Simulation summary

With RPBE, we obtain for zinc at the coincidence-lattice interface between Ru(0001) and the Si-terminated (111) face of cubic 3C-SiC (one solute per 0.76 nm² of interface, lattice-matched at 4:3 surface cells with a 30° twist, mismatch strain of 1.4% and 1.4% taken up by SiC) (remark: the same calculation in r2SCAN missed its lab check; an idealized interface, with no sites tried inside the SiC) a Rice-Wang change in the work of separation per solute atom (negative if embrittling) (solute on the Ru fracture surface) of -0.59 eV.
With DFT-PBEsol, we obtain for P substituting for Si at the (103)[010] symmetric tilt grain boundary in C11b MoSi2 (one solute atom per 0.99 nm²) (remark: not checked against measurements) a Rice-Wang change in the work of separation per solute atom (negative if embrittling) (solute at its most stable site on either fracture surface) of -0.82 eV.
Calculations on B_Si at the (114)[1-10] symmetric tilt grain boundary in C11b WSi2 (0.82 nm² per solute atom) with DFT-r2SCAN (remark: not checked against measurements) yield a Rice-Wang change in the work of separation per solute atom (negative if embrittling) (solute at its most stable site on either fracture surface) of 0.16 eV, a change in the work of separation per area (solute at its most stable site on either fracture surface) of 0.03 J/m² and a free-surface segregation energy from a substitutional site in bulk WSi2 (negative if bound) (solute at its most stable site on either fracture surface) of -1.10 eV.
With RPBE, we obtain for phosphorus solute at the Σ3[1-10](111) symmetrical tilt grain boundary in body-centered cubic molybdenum (0.69 nm² per solute atom) (remark: only its sign in r2SCAN was checked against measurements) a Rice-Wang change in the work of separation per solute atom (negative if embrittling) (solute at its most stable site on either fracture surface) of -0.72 eV.
Calculations on interfacial W in the Ru(0001)/N-TiN(111) coincidence interface (N-terminated TiN) (one solute per 1.01 nm² of interface, lattice-matched at 16:13 surface cells with a 13.9° twist, mismatch strain of 0.3% and 0.3% taken up by TiN) with DFT-PBEsol (remark: the same calculation in r2SCAN missed its lab check; an idealized interface, with no sites tried inside the TiN) yield a Rice-Wang change in the work of separation per solute atom (negative if embrittling) (solute on the TiN fracture surface) of 0.25 eV.
With DFT-r2SCAN, we obtain for tin at the coincidence interface of copper (111) with silicon-terminated 3C-SiC(111) (one solute per 0.72 nm² of interface, lattice-matched at 13:9 surface cells with a 13.9° twist, mismatch strain of -1.4% and -1.4% taken up by SiC) (remark: this method missed its lab check; an idealized interface, with no sites tried inside the SiC; the conductor would break within itself first) a Rice-Wang change in the work of separation per solute atom (negative if embrittling) (solute on the Cu fracture surface) of -1.21 eV and a change in the work of separation per area (solute on the Cu fracture surface) of -0.27 J/m².
Calculations on Zn impurity at the hcp-Ru Σ13(31-40)[0001] STGB (0.83 nm² per solute atom) with RPBE (remark: only its sign in r2SCAN was checked against measurements; the host has moments that may be an artifact) yield a Rice-Wang change in the work of separation per solute atom (negative if embrittling) (solute left where the cleavage finds it) of -0.95 eV.
Calculations on S-segregated Rh(111)/TiN(001) coincidence interface (one solute per 1.00 nm² of interface, lattice-matched at 16:11 surface cells with a 4.3° twist, mismatch strain of 2.4% and -0.8% taken up by TiN) with RPBE (remark: the same calculation in r2SCAN missed its lab check; an idealized interface, with no sites tried inside the TiN) yield a Rice-Wang change in the work of separation per solute atom (negative if embrittling) (solute on the Rh fracture surface) of -2.20 eV.
Calculations on Ag at the coincidence interface of Cu(111) with N-terminated TiN(111) (one solute atom per 0.66 nm², matched at 4:3 surface cells, rotated by 30°, TiN strained by -2.4% and -2.4%) with DFT-PBEsol (remark: the same calculation in r2SCAN missed its lab check; an idealized interface, with no sites tried inside the TiN) yield a Rice-Wang change in the work of separation per solute atom (negative if embrittling) (solute on the Cu fracture surface) of -0.50 eV.
Calculations on B_Si at the Σ11 (113)[1-10] symmetric tilt grain boundary in CaF2-type CoSi2 (0.94 nm² per solute atom) with DFT-PBEsol (remark: not checked against measurements; the fracture surfaces are metastable) yield a Rice-Wang change in the work of separation per solute atom (negative if embrittling) (solute left where the cleavage finds it) of 0.72 eV.
Calculations on P segregated to the coincidence interface between Mo(001) and TiN(001) (one solute per 0.79 nm² of interface, lattice-matched at 8:9 surface cells with a 45° twist, mismatch strain of -0.7% and -0.7% taken up by TiN) with RPBE (remark: the same calculation in r2SCAN missed its lab check; an idealized interface, with no sites tried inside the TiN) yield a Rice-Wang change in the work of separation per solute atom (negative if embrittling) (solute on the TiN fracture surface) of 2.33 eV.
Calculations on θ-CuAl2 (101)[010] STGB with interstitial N (0.92 nm² per solute atom) with RPBE (remark: not checked against measurements; a lower structure of the clean boundary exists) yield a Rice-Wang change in the work of separation per solute atom (negative if embrittling) (solute at its most stable site on either fracture surface) of 0.46 eV.
Calculations on Al-site Cu at the commensurate RuAl(110)/TiN(111) heterointerface, Ti-terminated on the TiN side (one solute per 1.64 nm² of interface, lattice-matched at 13:21 surface cells with a 11.3° twist, mismatch strain of 1.7% and -1.2% taken up by TiN) with RPBE (remark: the same calculation in r2SCAN missed its lab check; an idealized interface, with no sites tried inside the TiN; the conductor would break within itself first) yield a Rice-Wang change in the work of separation per solute atom (negative if embrittling) (solute on the TiN fracture surface) of 1.30 eV.
With RPBE, we obtain for Ru substituting for Al at the Σ5 (210)[001] symmetric tilt grain boundary in L1_2-Al3Sc (1.12 nm² per solute atom) (remark: not checked against measurements) a Rice-Wang change in the work of separation per solute atom (negative if embrittling) (solute at its most stable site on either fracture surface) of 0.80 eV.
Calculations on S in place of Al at the Σ = 7 (321) symmetric tilt grain boundary (tilt axis [-111]) in CsCl-type RuAl (1.00 nm² per solute atom) with DFT-r2SCAN (remark: not checked against measurements; the host has moments that may be an artifact) yield a Rice-Wang change in the work of separation per solute atom (negative if embrittling) (solute at its most stable site on either fracture surface) of -1.13 eV, a change in the work of separation per area (solute at its most stable site on either fracture surface) of -0.18 J/m² and a free-surface segregation energy from a substitutional site in bulk RuAl (negative if bound) (solute at its most stable site on either fracture surface) of -2.03 eV.
With DFT-r2SCAN, we obtain for Cu at the Ru(0001)/N-terminated wurtzite AlN(000-1) coincidence interface (one solute per 0.76 nm² of interface, lattice-matched at 4:3 surface cells with a 30° twist, mismatch strain of 0.5% and 0.5% taken up by AlN) (remark: this method missed its lab check; an idealized interface, with no sites tried inside the AlN) a Rice-Wang change in the work of separation per solute atom (negative if embrittling) (solute on the Ru fracture surface) of -0.30 eV and a change in the work of separation per area (solute on the Ru fracture surface) of -0.06 J/m².
With DFT-PBEsol, we obtain for interstitial H at the coincidence interface of Al-terminated θ-CuAl2(001) with O-terminated α-quartz SiO2(0001) (one solute atom per 1.08 nm², matched at 3:5 surface cells, rotated by 15°, SiO2 strained by 3.5% and -0.4%) (remark: the same calculation in r2SCAN missed its lab check; an idealized interface, with no sites tried inside the SiO2; the partner has distorted; the conductor would break within itself first; the fracture surfaces are metastable; the bare oxygen-rich face may have a lower form) a Rice-Wang change in the work of separation per solute atom (negative if embrittling) (solute on the CuAl2 fracture surface) of 0.25 eV.
Calculations on Cl at the coincidence interface of Cu(111) with Ti(0001) (one solute atom per 0.66 nm², matched at 4:3 surface cells, rotated by 30°, Ti strained by -0.6% and -0.6%) with DFT-r2SCAN (remark: this method missed its lab check; an idealized interface, with no sites tried inside the Ti; a lower, rearranged form isn't counted; the conductor would break within itself first) yield a Rice-Wang change in the work of separation per solute atom (negative if embrittling) (solute on the Ti fracture surface) of -4.08 eV and a change in the work of separation per area (solute on the Ti fracture surface) of -0.98 J/m².
With DFT-r2SCAN, we obtain for Al-doped Ru(0001)/bcc Ta(110) coincidence interface (1 solute per 0.76 nm², 6:5 surface unit cell match, twist angle 19.5°, Ta strain 0.2% and -1.8%) (remark: this method missed its lab check; an idealized interface, with no sites tried inside the Ta; the conductor would break within itself first) a Rice-Wang change in the work of separation per solute atom (negative if embrittling) (solute on the Ta fracture surface) of 0.84 eV and a change in the work of separation per area (solute on the Ta fracture surface) of 0.18 J/m².
With DFT-r2SCAN, we obtain for silver at the [1-10] tilt Σ11 (113) symmetric coincidence-site-lattice grain boundary in FCC Rh (0.84 nm² per solute atom) (remark: only its sign was checked against measurements) a Rice-Wang change in the work of separation per solute atom (negative if embrittling) (solute at its most stable site on either fracture surface) of -1.06 eV and a change in the work of separation per area (solute at its most stable site on either fracture surface) of -0.20 J/m².
Calculations on Si on the Ni site at the coincidence interface between NiAl(110) and Ta-terminated TaN(0001) in the WC structure (one solute per 1.51 nm² of interface, lattice-matched at 13:20 surface cells with a 16.1° twist, mismatch strain of 1.5% and -0.6% taken up by TaN) with DFT-r2SCAN (remark: this method missed its lab check; an idealized interface, with no sites tried inside the TaN; the host has moments that may be an artifact; the conductor would break within itself first) yield a Rice-Wang change in the work of separation per solute atom (negative if embrittling) (solute on the NiAl fracture surface) of -0.02 eV and a change in the work of separation per area (solute on the NiAl fracture surface) of 0.00 J/m².
Calculations on B replacing Si at the coincidence heterointerface of the tetragonal polymorph of WSi2, (110) face, and the N-terminated (111) face of TiN (one solute per 0.71 nm² of interface, lattice-matched at 4:9 surface cells with a 0.2° twist, mismatch strain of 1.2% and 0.4% taken up by TiN) with DFT-r2SCAN (remark: this method missed its lab check; an idealized interface, with no sites tried inside the TiN) yield a Rice-Wang change in the work of separation per solute atom (negative if embrittling) (solute on the WSi2 fracture surface) of 0.33 eV and a change in the work of separation per area (solute on the WSi2 fracture surface) of 0.07 J/m².
With DFT-r2SCAN, we obtain for tantalum at the coincidence-lattice interface between Mo(110) and the Si-terminated (111) face of cubic 3C-SiC (one solute per 0.84 nm² of interface, lattice-matched at 6:5 surface cells with a 19.5° twist, mismatch strain of 2.3% and 0.2% taken up by SiC) (remark: this method missed its lab check; an idealized interface, with no sites tried inside the SiC; includes a transfer of charge that parted faces wouldn't have) a Rice-Wang change in the work of separation per solute atom (negative if embrittling) (solute on the SiC fracture surface) of 2.87 eV and a change in the work of separation per area (solute on the SiC fracture surface) of 0.55 J/m².
Calculations on F at the coherent interface of W(001) with TiN(001) (one solute per 0.80 nm² of interface, lattice-matched at 1:1 surface cells with a 0° twist, mismatch strain of 5.9% and 5.9% taken up by TiN) with RPBE (remark: the same calculation in r2SCAN missed its lab check; an idealized interface, with no sites tried inside the TiN; a lower, rearranged form isn't counted) yield a Rice-Wang change in the work of separation per solute atom (negative if embrittling) (solute on the W fracture surface) of -4.94 eV.
Calculations on scandium at the [1-10] tilt Σ11 (113) symmetric coincidence-site-lattice grain boundary in FCC Ir (0.86 nm² per solute atom) with RPBE (remark: only its sign in r2SCAN was checked against measurements) yield a Rice-Wang change in the work of separation per solute atom (negative if embrittling) (solute at its most stable site on either fracture surface) of -0.53 eV.
Calculations on Al_Ti at the (131) twin boundary in C54 TiSi2 (one impurity atom per 0.73 nm², a being the shortest cell edge and c the longest) with RPBE (remark: not checked against measurements) yield a Rice-Wang change in the work of separation per solute atom (negative if embrittling) (solute left where the cleavage finds it) of -0.35 eV.
With RPBE, we obtain for fcc Cu symmetric tilt Σ5 (310)/[001] GB with Ru solute (0.81 nm² per solute atom) (remark: only its sign in r2SCAN was checked against measurements) a Rice-Wang change in the work of separation per solute atom (negative if embrittling) (solute left where the cleavage finds it) of 0.84 eV.
With DFT-PBEsol, we obtain for NiAl (CsCl prototype), Σ5 (310)[001] symmetric tilt GB, Sn on Al site (0.78 nm² per solute atom) (remark: not checked against measurements) a Rice-Wang change in the work of separation per solute atom (negative if embrittling) (solute left where the cleavage finds it) of -0.42 eV.
With RPBE+D4, we obtain for H at the coincidence interface between Ru(0001) and bilayer graphene (interfacial area of 0.82 nm² per solute, 13:16 surface-cell matching, rotated 13.9°, strains of -1% and -1% applied to the graphene) (remark: the same calculation in r2SCAN missed its lab check; an idealized interface, with no sites tried inside the graphene) a Rice-Wang change in the work of separation per solute atom (negative if embrittling) (solute on the Ru fracture surface) of -0.40 eV.
With rev-vdW-DF2, we obtain for Cl substituting for Co at the coincidence interface of Si-terminated CoSi2(111) with two sheets of graphene (interfacial area of 1.10 nm² per solute, 3:7 surface-cell matching, rotated 10.9°, strains of 0.1% and 0.1% applied to the graphene) (remark: the same calculation in r2SCAN missed its lab check; an idealized interface, with no sites tried inside the graphene) a Rice-Wang change in the work of separation per solute atom (negative if embrittling) (solute on the graphene fracture surface) of 1.82 eV.
With DFT-r2SCAN, we obtain for As substituting for Si at the coincidence interface of C54 TiSi2(001) with Ti-terminated TiN(111) (one solute per 1.38 nm² of interface, 7:19 surface-cell match, rotation angle 4.2°, TiN under -3.1% and -3.6% in-plane strain, a shortest, c longest) (remark: this method missed its lab check; an idealized interface, with no sites tried inside the TiN; may not be fully relaxed; the host has moments that may be an artifact; the interface was relaxed in a higher electronic state; the conductor would break within itself first) a Rice-Wang change in the work of separation per solute atom (negative if embrittling) (solute on the TiN fracture surface) of -1.19 eV and a change in the work of separation per area (solute on the TiN fracture surface) of -0.14 J/m².
With DFT-r2SCAN, we obtain for interstitial H at the coincidence interface of Al-terminated θ-CuAl2(001) with TiN(001) (one solute per 0.72 nm² of interface, lattice-matched at 1:4 surface cells with a 0° twist, mismatch strain of 0.3% and 0.3% taken up by TiN) (remark: this method missed its lab check; an idealized interface, with no sites tried inside the TiN) a Rice-Wang change in the work of separation per solute atom (negative if embrittling) (solute on the TiN fracture surface) of 0.27 eV and a change in the work of separation per area (solute on the TiN fracture surface) of 0.06 J/m².